Simulation summary

r²SCAN run on CsPt2P2 (cesium platinum phosphide) (C2/m, #12), (11-1) facet finished: work function Φ = 4.0 eV
r2SCAN+rVV10 run on CuAl5Se8 (copper aluminum selenide) (F-43m, #216) finished: enthalpy of formation = -0.9 eV atom⁻¹
r²SCAN run on C15 PuNi2 finished: mass density = 13.46 g/cm³, energy above the convex hull of competing phases = -75 meV atom⁻¹, E_coh = 4.49 eV atom⁻¹, density of states at the Fermi energy = 0.51 per eV per atom; vs observed: density = 13.1 g/cm³ (Cu2Mg type, X-ray)
r²SCAN run on Sm-Sc-Pd-Ag compound Sm3Sc3Pd2Ag (P-62m, #189) finished: enthalpy of formation = -0.5 eV atom⁻¹